compound  symmetry  theory  energy of formation [eV per atom]
Cr2HoNaO8  I-4m2, no. 119  r2SCAN  -2.4